Computed values

rev-vdW-DF2 predicts that CH3CH(CH3)OH* dissociation to CH3CH(CH3)O* and H* on the PhEt-covered Ru(0001) surface (1.3 PhEt/nm²) (1.59 nm² cell, PhEt: ethylbenzene) has a O-H distance in the transition state (breaking bond) of 1.42 Å, a magnitude of the transition state's imaginary frequency (rigid slab) of 1165 cm-1, a net Bader charge on the adsorbate in the transition state of -0.40 e and a zero-point correction to the forward barrier of -0.24 eV.